[r²SCAN] copper(I) gallium oxide (C2, monoclinic), C2 order (remark: doubtful: it includes the strain energy of another functional's geometry): formation energy per atom = -1.29 eV per atom